crystal & space group & system & functional & relative contribution of one type of magnetic ion to the states at the poorer band edge (DMFT) [%] \\
\hline
Al2VO4 & Imma, no. 74 & double counting: following, bands: pbesol, kelvin: 600 & PBEsol+DMFT at 600 K & 0.00 \\
CaFe2O3 & Pmmn, no. 59 & - & PBEsol+DMFT at 600 K & 0.00 \\
AlVO3 & R-3, no. 148 & double counting: following, bands: r2scan, kelvin: 600 & r2SCAN+DMFT at 600 K & 88 \\
MgFeO2 & Fddd & - & PBEsol+DMFT at 600 K & 87 \\
La3TiO6 & P-1, no. 2 & double counting: following, bands: pbesol, kelvin: 600 & PBEsol+DMFT at 600 K & 57 \\
MgVSe2 & Pmma, no. 51 & double counting: following, bands: r2scan, kelvin: 600 & r2SCAN+DMFT at 600 K & 85 \\
Fe2O3 & C2/m, no. 12 & double counting: following, bands: pbesol, kelvin: 600 & PBEsol+DMFT at 600 K & 41 \\
MgMnO3 & R-3 & double counting: following, bands: pbesol, kelvin: 600 & PBEsol+DMFT at 600 K & 63 \\
BaRuF5 & P212121 & double counting: following, bands: pbesol, kelvin: 600 & PBEsol+DMFT at 600 K & 89 \\
Ba5Ru2O9(O2) & C2/c, no. 15 & - & PBEsol+DMFT at 600 K & 47 \\
FeO & C2/c, no. 15 & double counting: following, bands: pbesol, kelvin: 600 & PBEsol+DMFT at 600 K & 0.00 \\
MgTi5O10 & P21, no. 4 & - & PBEsol+DMFT at 600 K & 52 \\